Calculated properties

LAK on r2SCAN geometries run on amorphous In-Ga-Zn oxide (In:Ga:Zn = 5:1:6), O atom (bonded to 1 In and 3 Zn at 1.93 to 2.15 Å), defect-free, quenched sample 6 (remark: such values missed their lab check; a learned potential made the glass) finished: ¹⁷O quadrupolar coupling constant C_Q = -1.64 MHz
PBEsol on r2SCAN geometries run on ruthenium monosilicide [Pm-3m], Sn impurity, rich limits set by the pure elements or spontaneous vacancies, ignoring other compounds (remark: the same calculation in r2SCAN missed its lab check; may not be converged with the cell's size; this route is in doubt) finished: equilibrium Ea for Ru-vacancy-assisted diffusion from the ground-state site, Ru-rich = 8.32 eV, Si-rich equilibrium activation enthalpy of diffusion via V_Ru, with its most stable site as the zero of energy = 5.56 eV